Computed values

[r²SCAN] tetragonal ZnNiCsP4 in I-4m2, #119: density ρ = 4.62 g cm⁻³, E_hull (compound itself excluded from the hull) = 109 meV atom⁻¹, E_coh = 3.28 eV/atom, Fermi-level density of states = 0.24 per eV per atom
[HSEsol] tetragonal AlGaCdS4 in I-4, #82: computed bandgap energy = 3.67 eV